Computed values

| Formula | Symmetry | System | Functional | Calculated energy gap [eV] | experiment |
|---|---|---|---|---|---|
| AlN | Fm-3m | -0.8% biaxial strain in the (111) plane | GW (G0W0@PBE) | 6.23 | unstrained AlN (hexagonal): band gap 6.2 eV (300 K, direct) |
| rhombohedral perovskite BiAlO3 | - | - | r2SCANh | 3.98 | - |